Pt2SnS2Te3Se, two-dimensional crystal, +1.2% uniaxial strain along the shortest lattice vector by vdW-DF-cx => me* 1.04 m₀